Crystal  Case  Theory  Remark  Ga 1s XPS binding energy shift (initial-state approximation) referenced to the mean of all Ga sites in the defect-free film [eV]  Ga 1s BE shift (initial state only, same atom, defective minus pristine) [eV]
amorphous InGaZnO4 (cooled at 3 K/ps)  Ga atom (neighbours O at 1.88, 1.90, 1.92, 2.06 and 2.19 Å; nearest metal In at 2.95 Å; 3.43 Å from the defect) at an O vacancy (charge +2; the missing O was bonded to 2 In and 2 Ga; nearest metals Ga at 2.0 Å, Ga at 2.3 Å, In at 2.5 Å, In at 2.5 Å and Ga at 3.0 Å)  r²SCAN  not checked against measurements; a learned potential made the glass; without the cell's charged background, about 0.2 eV higher per unit of positive charge; with the core hole its sign may differ  0.77  0.49